1. ordered GeSe$_{0.25}$S$_{0.75}$ (P$\bar{1}$), Y incorporated on the Ge sublattice, alloy with ordered site occupancy, 2i crystallographic site with 3 adjacent sulfur atoms, 2.44 Å away on average: DD-RSH-CAM shortest Y–S separation, defect charge +1 2.71 Å, Y displacement from the ideal lattice site, charge state +1 0.45 Å
2. stibnite Sb$_2$S$_3$, Y incorporated on the Sb sublattice, 4c Wyckoff site, 5 S neighbors, mean distance 2.70 Å: r2SCAN+rVV10 shortest Y–S separation, defect charge +2 2.70 Å, Y displacement from the ideal lattice site, charge state +2 0.89 Å, shortest Y–S separation, defect charge 0 2.77 Å, Y displacement from the ideal lattice site, charge state 0 0.45 Å, shortest Y–S separation, defect charge -2 2.77 Å, Y displacement from the ideal lattice site, charge state -2 0.42 Å